Simulation summary

Task: estimate the RPBE on r2SCAN geometries result for Y_Ru substitutional defect in amorphous Ru$_{80}$P$_{20}$ (mean across local environments, one per site) (remark: the same calculation in r2SCAN missed its lab check; a learned potential made the glass; only 1 site gave a value; sites were chosen for an easy hop of the host's atom).
Answer: ΔQ relative to Ru self-diffusion (ΔE$_m$ − E$_b$, vacancy mechanism, E$_b$ > 0 for attraction) -0.48 eV

Q: What does PBEsol on r2SCAN geometries give for Nb on Ru's site in amorphous Ru80P20 (mean over sites) (remark: the same calculation in r2SCAN missed its lab check; a learned potential made the glass; sites were chosen for an easy hop of the host's atom)?
A: The ΔQ relative to Ru self-diffusion (ΔE$_m$ − E$_b$, vacancy mechanism, E$_b$ > 0 for attraction) is -0.82 eV.